DFT results

r²SCAN gives an O atom (bonded to 4 Zn; 3.27 Å from the defect) at an O vacancy with one H 3.5 Å away (charge -1; as H on metal; the missing O was bonded to 1 In and 3 Zn; the metals nearest to the vacant site are In at 1.6 Å, Zn at 1.9 Å, Zn at 2.6 Å, Zn at 2.6 Å and Zn at 3.0 Å) in non-crystalline In-Zn oxide of metal composition In:Zn = 1:5 (remark: not checked against measurements; a learned potential made the glass; metals trap two of the electrons, and in HSE06 such forms are almost never as stable as charge +1; includes a lasting rearrangement of the glass; without the cell's charged background, about 0.2 eV higher per unit of positive charge; with the core hole its sign may differ) an initial-state O 1s binding-energy shift (relative to its element's mean in the defect-free film) of -0.22 eV and an initial-state O 1s binding-energy shift (relative to the same atom without the defect) of 0.11 eV.
LDA on PBEsol geometries gives randomly placed Zn atoms on Ru sites in Ru (P63/mmc) (6.2 per 100 lattice sites) a density of states at the Fermi level of 0.82 states/(eV atom).
HISS gives a complex of an In vacancy and Mg incorporated on the In sublattice in bixbyite indium sesquioxide (6-fold O-coordinated In site (mean distance 2.18 Å) and 6-fold O-coordinated In site (mean distance 2.19 Å), total magnetic moment 4 μB for q = +2 and 3 μB for q = +1) (remark: the same atoms are lower as another defect; such values missed their lab check) a relaxation energy (charge +2, from the geometry of charge +1) of 1.17 eV, a Huang Rhys factor (charge +2, from the geometry of charge +1) of 37, an effective phonon energy (charge +2, along the +2/+1 configuration coordinate) of 28 meV, a relaxation energy (charge +1, from the geometry of charge +2) of 1.24 eV, a Huang Rhys factor (charge +1, from the geometry of charge +2) of 36 and an effective phonon energy (charge +1, along the +2/+1 configuration coordinate) of 31 meV.
PBEsol on HSE06 geometries gives Au on Ge's site in diamond-cubic Ge (Fd-3m) (at the measured lattice, charge 0, spin 1/2, about Cs symmetry, nucleus: Ge with 4 Ge at 2.45 to 2.49 Å, 4.55 Å from the atom with the most spin, mean of 2 alike) (remark: sensitive to the k-mesh; rough, as it's sensitive to the k-mesh; the isotropic part lacks core polarization) an isotropic ⁷³Ge hyperfine coupling a of -3.87 MHz and an axial ⁷³Ge hyperfine coupling b (A∥ = a + 2b) of -0.90 MHz.
PBEsol predicts that B at the Σ3 (110) twist grain boundary in bcc W (one solute atom per 0.85 nm²) (remark: only its sign in r2SCAN was checked against measurements) has a Rice-Wang change in the work of separation per solute atom (negative if embrittling) (solute at its most stable site on either fracture surface) of -0.81 eV.
TASK on r²SCAN+rVV10 geometries predicts that a short-circuited TiN(111)/Hf0.5Zr0.5O2(001)/TiN(111) capacitor with a polar Pca2_1 film and Ti-terminated electrodes (8 cation planes thick, ordered alloy, rock-salt TiN strained to fit the film, abrupt single-domain model, polarization counted from cubic fluorite, with 1 O removed for each outermost cation at its top interface) (remark: not checked against measurements; a band edge is near the Fermi level in r2SCAN+rVV10, so carriers may spill into the film; electrons in the film probably pin an interface's barrier; such voltages were far off in lab checks, mostly with the wrong sign) has a built-in voltage (top electron barrier minus bottom, at zero displacement field) of -0.13 V.
RPBE//r²SCAN+rVV10 predicts that the reaction O-InCl2* + H2O → O-InCl(OH)* + HCl (co-reactant's ligand exchange; following O-H* + InCl3 → O-InCl2* + HCl; the grafted In is bonded to one O and two OH of the surface) on hydroxyl-covered β-Ga2O3(010) surface bearing 5.8 terminal and 5.8 bridging OH groups nm⁻² (1.37 nm² supercell) (remark: not checked against measurements) has an adsorption energy before reaction (negative if bound) of -0.13 eV, a reaction energy (from the separated reactants to the separated products) of 0.39 eV, a reaction energy (from the separated reactants to the adsorbed products, before desorption) of 0.48 eV and a desorption energy of the gaseous product of -0.10 eV.
r²SCAN+rVV10//rev-vdW-DF2 predicts that the reaction H2O2* → 2 OH* on Mo(110) precovered with 2.9 (CH3)3CN per nm² (1.75 nm² cell) (remark: the same calculation in rev-vdW-DF2 missed its lab check on clean surfaces' barriers; no saddle, as the path falls straight to the products; a reactant or product has no intact minimum) has an energy of the proposed path's top above the separately adsorbed products of 5.80 eV and an energy of the proposed path's top relative to the gas-phase reactant of -0.77 eV.
BEEF-vdW on rev-vdW-DF2 geometries gives an ordered monolayer of the thiol C18H38S (R-SH → RS* + ½ H2, R = octadecyl) on adsorbate-free Ta(110) surface (5.21 molecules/nm², 2 per cell) (remark: not checked against measurements) a reaction energy per molecule (from the uncoated surface and the gas, negative if favourable) of -3.27 eV and a work function of the uncoated surface of 5.02 eV.
r²SCAN on HSE06 geometries gives a complex of Y incorporated on the Zr sublattice and F incorporated on the O sublattice in ordered Hf0.5Zr0.5O2 (Pc) (polar orthorhombic phase, Hf and Zr in alternate (001) planes, charge -1, spin 1/2, on the O site with 1 Hf and 2 Zr at a mean 2.11 Å, about C1 symmetry, nucleus: O with 2 Zr at 2.01 to 2.21 Å and 1 Hf at 2.08 Å, 2.21 Å from the atom with the most spin) (remark: this charge is never the stable one) a quadrupole coupling eQVzz/h of ¹⁷O of 1.58 MHz and a net spin on the atom (in its Voronoi cell) of 0.051 electrons.
r²SCAN+rVV10 predicts that an isolated Ti atom on pristine Pnma-NiSi(010) (b < a, c) (remark: this method missed its lab check on metal adatoms; the thin slab distorts; the surface is metastable, as it has a lower form; one such structure, met by chance) has an adsorption energy from the free atom, once it has entered or rearranged the surface of -5.642 eV.
HSE06-D3(BJ)//r²SCAN+rVV10 predicts that the etch reaction PdCl2(s) + Hhfac(g) → PdCl(hfac)(g) + HCl(g) of bulk PdCl2 (Pnnm) (remark: only r2SCAN+rVV10 has a lab check's verdict) has an overall reaction energy per atom removed of 2.68 eV.
r²SCAN ΔSCF predicts that an O atom (bonded to 2 Hf at 1.90 to 1.95 Å with an angle of 140°; 2.5 Å from the defect's centre; 2.7 Å into the monoclinic HfO2(001) from the electrode's outer plane) at an O vacancy (1.9 Å into the monoclinic HfO2(001) from the electrode's outer plane) in a stack of monoclinic HfO2(001) between TaN(001) electrodes (remark: atoms' shifts narrowly missed their lab check; one small model of the interface; the stack has a lower, rebuilt form; atoms move off their sites) has a core-level O 1s binding-energy shift (relative to the same atom without the defect) of -0.36 eV.
r²SCAN molecular dynamics predicts that the recoil ejection of Br from the surface of initially clean a-InGaZnO4 carrying 0.9 HBr per square nanometre (single trajectory, topmost Br bonded to 2 Zn atoms of the slab and given 4.507 eV of kinetic energy along the outward normal, 1.16 nm² supercell, T = 0 K) (remark: the fragment may still share charge with the slab where its flight was stopped; a learned potential made the glass) has a gain in potential energy (at 16.3 fs) of 0.60 eV, a gain in potential energy (at 34.3 fs) of 1.55 eV, a gain in potential energy (at 53.8 fs) of 2.34 eV, a gain in potential energy (at 77.8 fs) of 2.97 eV and a gain in potential energy (at 107.8 fs) of 3.28 eV.
r²SCAN+rVV10//rev-vdW-DF2 gives Al(EtCp) adsorbed on Al-terminated NiAl(100) (remark: the same calculation in rev-vdW-DF2 missed its lab check on binding energies; an adsorbate's ring lies on the surface, and has nearly left its metal) a harmonic free energy of adsorption at 10 Pa (200 °C) of -1.39 eV, a harmonic free energy of adsorption at 10 Pa (300 °C) of -1.07 eV and a harmonic free energy of adsorption at 10 Pa (400 °C) of -0.76 eV.
r²SCAN+rVV10 gives an O dangling bond (backed by one Al and one H) with added H near the interface of amorphous Al2O3 on monolayer WSe2 (a-Al2O3 side of interface 2, d = 0.8 Å) (remark: one site in one model; a lower structure may be missing; not checked against measurements) a binding energy (positive if bound) relative to a free H atom (Fermi level at the VBM of monolayer WSe2) of 3.89 eV, a binding energy (positive if bound) relative to a free H atom (Fermi level at mid-gap of monolayer WSe2) of 3.19 eV and a binding energy (positive if bound) relative to a free H atom (Fermi level at the CBM of monolayer WSe2) of 2.48 eV.